Simulation summary

* polar Pca2₁ Hf0.5Zr0.5O2 with cation-site fractions of 6.25% Sr and 6.25% W, zero stress, single Hf14Zr14Sr2W2O64 SQS, homogeneous polarization switching via the tetragonal phase: r2SCAN (remark: not checked against measurements) polarization switching barrier 17.8 meV per formula unit, E_reversed − E_initial (dopants fixed in place) -13.1 meV per formula unit, half the switched polarization along c 47.9 μC/cm²
* calcium-doped Hf0.75Zr0.25O2 in the polar Pca2_1 phase, Ca on 6.25% of cation sites with compensating V_O on 3.12% of O sites, at zero stress, one Hf23Zr7Ca2O62 SQS realization, spatially uniform switching, roles of polar and spacer layers exchanged: r2SCAN+rVV10 (remark: not checked against measurements) polarization switching barrier 64.1 meV per formula unit, E_reversed − E_initial (dopants fixed in place) 45.3 meV per formula unit, half the switched polarization along c 46.6 μC/cm²
* wurtzite ZnO with Cd on 25% of the cation sites, (0001) film at 0% biaxial strain, one quasi-random Zn36Cd12O48 cell, lowest unconstrained path found for polarization reversal in 48 formula units: HSE06 on r2SCAN+rVV10 geometries (remark: not checked against measurements) polarization switching barrier 50.8 meV per formula unit
* scandium-doped HfO2 in the polar Pca2_1 phase, Sc on 6.25% of cation sites with compensating V_O on 1.56% of O sites, (111)-oriented film at +3% epitaxial strain, biaxial, one Hf30Sc2O63 special quasirandom structure, uniform switching through the Pbcm phase, oxygen ions passing through the cation planes: HSE06 on r2SCAN+rVV10 geometries (remark: not checked against measurements) polarization switching barrier 208.6 meV per formula unit
* scandium-doped Hf0.5Zr0.5O2 in the polar Pca2_1 phase, Sc on 12.5% of cation sites with compensating V_O on 3.12% of O sites, (111)-oriented film at +2% biaxial strain, single Hf14Zr14Sc4O62 special quasirandom structure, lowest unconstrained polarization-switching path found for 32 formula units: HSE06 on r2SCAN+rVV10 geometries (remark: not checked against measurements; the polar phase is strongly distorted) polarization switching barrier 10.6 meV per formula unit
* polar o-phase (Pca21) ZrO2 containing uncompensated O vacancies at a site concentration of 3.12%, (001) film at +2% biaxial strain, Zr32O62 cell, lowest unconstrained path found for polarization reversal in 32 formula units: LDA (remark: not checked against measurements; the path passes a structure below both polar states; a path that begins at a vacancy wasn't tried) polarization switching barrier 25.3 meV per formula unit
* polar orthorhombic (Pca21) HfO2 with Ca on 6.25% of the cation sites and W on 6.25% of the cation sites, stress-free, one quasi-random Hf28Ca2W2O64 cell, uniform polarization reversal with oxygen crossing the cation planes, through Pbcm: HSE06 on r2SCAN+rVV10 geometries (remark: not checked against measurements) polarization switching barrier 178.6 meV per formula unit
* ZnO (wurtzite), Hf content 4.17% of cation sites, compensating cation vacancies 4.17% of cation sites, zero stress, one Zn44Hf2O48 SQS supercell, coherent switching path through the planar layered-hexagonal structure: r2SCAN (remark: not checked against measurements) polarization switching barrier 80.5 meV per formula unit, E_reversed − E_initial (dopants fixed in place) 13.7 meV per formula unit, half the switched polarization along c 76.6 μC/cm²